Compound  Case  Theory  Remark  Result
H atom adsorbed on Mo(110) at a N precoverage of 6.8 nm⁻²  slab area 1.75 × 10⁻¹⁴ cm² per cell  RPBE//rev-vdW-DF2  the same calculation in rev-vdW-DF2 missed its lab check on clean surfaces  H2(g)-referenced formation energy -0.42 eV
Ru(cymene)(chd) adsorbed on Ru(0001) precovered with 0.6 cymene per nm²  1.59 nm² cell, chd: 1,3-cyclohexadiene, cymene: p-cymene  optB88-vdW//rev-vdW-DF2  the same calculation in rev-vdW-DF2 missed its lab check on clean surfaces  Ead (negative = bound) -1.52 eV; ΔΔE_ads vs. clean surface (positive = weaker binding) 0.24 eV
wurtzite AlN with Ca on 16.7% of the cation sites and Zr on 16.7% of the cation sites  (0001) film at +3% biaxial strain, one quasi-random Al32Ca8Zr8N48 cell, single domain  LDA  not checked against measurements  elastic tensor component C11 245 GPa; elastic tensor component C12 122 GPa; elastic tensor component C13 113 GPa; elastic tensor component C33 152 GPa; elastic tensor component C44 97 GPa
electron-induced dipolar dissociation of gaseous GeHI into I⁻ and GeH⁺  -  PBE0-D3(BJ)//ωB97X-D3(BJ)  not checked against measurements  reaction threshold energy from thermochemistry at 0 K 7.75 eV